Simulation summary

optB86b-vdW on r2SCAN geometries gives Cr on Re's site in Re [P63/mmc] a magnetic moment of Cr of 0 μB.
RPBE//r2SCAN+rVV10 gives the etch step F2(g) → 2 F (together on a further Si), with the surface's Si-Si and Si-H parted, and Si-H formed (the first reaction of F2 near the Si-Si dimer bond of (*Si)2(*SiH)SiF) on Si(100)-(2×1) surface with every surface dimer terminated by one H per atom (1.18 nm² cell) (remark: r2SCAN+rVV10 missed its lab check on barriers; another bond may react more easily; the saddle may be that of another motion) an activation barrier (from the adsorbed state) of 0.04 eV, a transition-state energy (relative to the separated reactants) of 0.10 eV and an overall barrier (largest rise from any state to a later one) of 0.10 eV.
hybrid DFT (HSE06) gives C on O's site next to N on O's site in alpha-Al2O3 [R-3c] (in its lowest form at each charge) (remark: the supercell may bias an open shell's anisotropy; not checked against measurements) a transition level above the valence band top at a hydrostatic volume change of -1.5% (0/-1) of 4.250 eV, a transition level above the valence band top at a hydrostatic volume change of +1.5% (0/-1) of 4.203 eV, a transition level above the valence band top at -2% biaxial strain in the (001) plane (0/-1) of 4.296 eV, a transition level above the valence band top at +2% biaxial strain in the (001) plane (0/-1) of 3.962 eV, a transition level above the valence band top at -1% strain under uniaxial stress along [100] in the most favourable orientation (0/-1) of 4.216 eV and a transition level above the valence band top at +1% strain under uniaxial stress along [100] in the most favourable orientation (0/-1) of 4.169 eV.
rev-vdW-DF2 predicts that CH$_2$CH(a) → CH$_2$C(a) + H(a) on the Rh(100) facet (remark: not checked against measurements) has a reaction energy (each species adsorbed separately) of -0.35 eV.
HSE06 + a hydrogenic model with r2SCAN's band mass predicts that a gadolinium substitutional on lead in galena (lead sulphide) (remark: spin-orbit coupling matters here, and is left out; this method missed its lab check; 4f levels left out) has a transition level above valence band (+1/0) of 0.80 eV and a transition level below conduction band (+1/0) of 0.00 eV.
r2SCAN-D4//ωB97X-D3(BJ) predicts that the product complex formed when IrCl(CO)$_3$ exchanges ligands with Al(N(CH$_3$)$_2$)3 in the gas phase, giving Ir(N(CH$_3$)$_2$)(CO)$_3$ and Al(N(CH$_3$)$_2$)2Cl (singlet) (remark: not checked against measurements) has an enthalpy at 298 K relative to the separated reactants of -182.6 kJ/mol.
r2SCAN with semicore states predicts that an O atom (bonded to 1 In and 3 Ga at 1.87 to 2.19 Å) in amorphous ternary oxide containing indium and gallium in a mole ratio of 1 to 5 (defect-free, quenched sample 8) (remark: such values missed their lab check; a learned potential made the glass) has a quadrupole coupling C_Q of ¹⁷O of -1.53 MHz.
DFT-PBEsol gives an α-In$_2$Se$_3$-type In$_2$Te$_3$ monolayer (relaxed from a polar start, fourfold metal below and sixfold above) (remark: not checked against measurements) a lattice constant of 4.309 Å, a thickness between its outer atomic planes of 7.32 Å, a height of the middle anion above the metals' mean of 0.477 Å, an out-of-plane 2D polarization (positive upward) of -8 pC/m and an electrostatic potential step (vacuum above minus below) of -0.903 V.
r2SCAN-D4//ωB97X-D3(BJ) gives the gas-phase reaction MoCp2 + Si(OH)(NH2)3 → MoH(OSi(NH2)3)Cp2 (second reactant: a molecular model of a silanol on nitride; surface modeled: silicon nitride) (remark: not checked against measurements) an activation enthalpy at 298 K (from separated reactants, singlet path) of 16.2 kJ/mol.
PBEsol on HSE06 geometries gives a gallium substitutional on indium neighboring a nitrogen substitutional on oxygen in bixbyite indium sesquioxide [Ia-3, #206] (charge +3, spin 1, on the In site with 6 O at a mean 2.19 Å, about C1 symmetry, nucleus: In with 5 O at 2.08 to 2.17 Å, 2.9 Å from the atom with the most spin) (remark: the ground state is unsure; the isotropic part lacks core polarization) an isotropic ¹¹⁵In hyperfine coupling a of -9.14 MHz and an axial ¹¹⁵In hyperfine coupling b (A∥ = a + 2b) of 2.81 MHz.
rev-vdW-DF2 predicts that the reaction HfCpCl3* + Si* → HfCpCl2* + SiCl* on Si-terminated HfSi(210) (axes b < c < a) (remark: this method missed its lab check; no saddle, and the path may rise further) has an energy of the proposed path's top above the separately adsorbed reactants of 0.81 eV.
DFT (r2SCAN) gives calcium diffusion by exchange with a vacancy in Os (osmium) [P6$_3$/mmc, #194] (on Os's site, paired with a vacancy of Os) a Bader charge of Ca (in the lowest state) of 1.19 e, a magnetic moment of Ca (in the lowest state) of 0 μB, a relaxation volume (in the lowest state) of 2.9 Å³ and a shortest Ca-Os distance (in the lowest state) of 2.67 Å.
PBEsol on rescaled r2SCAN geometries predicts that a free-standing 0.79 nm diameter [110] nanowire of Al$_3$Zr (zirconium trialuminide) [I4/mmm, #139] (D023 structure, 16 atoms per repeat, as Al12Zr4) (remark: not checked against measurements; run without spin, though it may be magnetic) has an excess energy over the bulk crystal (0 K) of 0.973 eV/atom and an excess energy per nominal surface area (0 K) of 1.79 J/m².
r2SCAN+rVV10 on rescaled rev-vdW-DF2 geometries gives interstitially dissolved F in the subsurface region of CoSi(100) terminated by Co and Si (1.3 F atoms/nm², most stable site up to 2.15 Å deep) (remark: the same calculation in rev-vdW-DF2 missed its lab check on pure metals; the slab may have a lower magnetic state) an energy relative to F on the surface of 5.35 eV.
PBE0-D3(BJ)/SMD//B3LYP-D4 gives Si-Cl bond cleavage in Si(SiH$_3$)$_3$-Cl (cluster model of halogen-etched Si) by aqueous HF$_2$⁻ (no further explicit waters, etchant at 1 mol/L, associative path) (remark: this method missed its lab check; no saddle was found, so a constrained structure stands in for it; in ωB97M-V/SMD it lies below a neighboring minimum, so is no barrier from that side; with so few waters the separated reactants lie too high, so the etchant seems too reactive) a Gibbs energy of the first transition state relative to the separated reactants (Si-F forms and H transfer, 25 °C) of 31.4 kJ/mol.
r2SCAN+rVV10//rev-vdW-DF2 predicts that cleavage of hydrogen from surface-bound CH$_3$NCH$_2$, with CH$_2$NCH$_2$ and H both staying adsorbed, on Ni$_2$Al$_3$(10-11) terminated by aluminum (remark: not checked against measurements) has a reaction energy (each species adsorbed separately) of 0.29 eV.
RPBE//rev-vdW-DF2 gives conversion of the ring species cyclo[CCHCH(O)CHCH]* to cyclo[CCCHCH(O)CH]* with release of H* onto Ir(100) (remark: not checked against measurements) a reaction energy (each species adsorbed separately) of -0.04 eV.
ωB97X-D3(BJ) gives the gas-phase ligand exchange CpRu(CO)2Et + SiH(CH$_3$)$_3$ → CpRu(CO)2H + Si(CH$_2$CH$_3$)(CH$_3$)$_3$ a reaction entropy at 298 K and 1 bar of 12.0 J/(mol K) and a zero-point contribution to the reaction enthalpy of -1.2 kJ/mol.
ωB97M-V//ωB97X-D3(BJ) gives the reactant complex of the gas-phase protolysis Rh(EtCp)(chd) + HCOOH → Rh(HCOO)(chd) + EtCpH (singlet; EtCpH: 1-ethylcyclopentadiene, chd: 1,3-cyclohexadiene) (remark: not checked against measurements) an enthalpy at 298 K relative to the separated reactants of -30.6 kJ/mol.
r2SCAN ΔSCF on HSE06 geometries gives a Hf atom (bonded to 6 O at 2.01 to 2.31 Å and 2 F at 2.24 to 2.52 Å; bonded to the added F; 0.2 Å into the amorphous HfO2 from the interface) at an O vacancy with added 2 F (charge 0; 1.4 Å into the amorphous HfO2 from the interface) in a stack of amorphous HfO$_2$ film on amorphous InGa$_3$Zn$_2$O$_8$ (remark: atoms' shifts narrowly missed their lab check; one small model of the interface; includes a wider rearrangement of the stack; the frozen core made Hf's shifts 21% too large in test molecules) a core-level Hf 4f binding-energy shift (relative to the mean line inside the amorphous HfO2 without the defect) of -0.16 eV.
DFT (r2SCAN) gives HfO$_2$ in the polar orthorhombic Pca2_1 structure with Mg replacing 3.12% of the cations and O vacancies on 1.56% (compensating) and 1.56% (uncompensated) of the O sites (stress-free, one quasi-random Hf31MgO62 cell, single domain, axis 1 the long one and 3 along the polarization as counted from fluorite) (remark: not checked against measurements) an elastic constant C44 of 89 GPa, an elastic constant C55 of 83 GPa and an elastic constant C66 of 123 GPa.
TASK gives a silicon vacancy close to the Si(001)/Si$_4$O$_5$N$_2$ interface (2.1 Å into the Si from interface 1, at a site bonded to 4 Si) (remark: one site in one model; a nearby site is lower; a lower state of another sort isn't counted; a broken-symmetry spin state; the same calculation in HSE06 missed its lab check) an effective correlation energy U (charge +1) of 0.66 eV, an effective correlation energy U (charge 0) of 0.46 eV and an effective correlation energy U (charge -1) of 0.74 eV.
DFT-PBEsol gives Al diffusion along the coincidence interface of Ir(111) with N-terminated TiN(111) (matched at 16:13 surface cells, rotated by 13.9°, TiN strained by 0.8% and 0.8%) (remark: the same calculation in r2SCAN missed its lab check; an idealized interface) a segregation energy from its most stable site in bulk Ir (negative if bound) of -1.08 eV.
rev-vdW-DF2 gives the reaction Ru(Me-amd)2(CO)2* → Ru(CH3NC(CH3)NCH2)(Me-amd)(CO)2* + H* on Ru(0001) precovered with 12.6 Si per nm² (1.59 nm² cell, Me-amd: N,N'-dimethylacetamidinate) (remark: this method missed its lab check on clean surfaces' barriers; the layer has a lower arrangement that the search missed; the surface itself rearranges; the search may have missed a lower arrangement of the layer; the clean surface was searched harder than the layer; it binds differently on the clean surface; the clean surface's cell may differ in width) an energy of the transition state less that on the clean surface, both relative to the gas of 3.95 eV.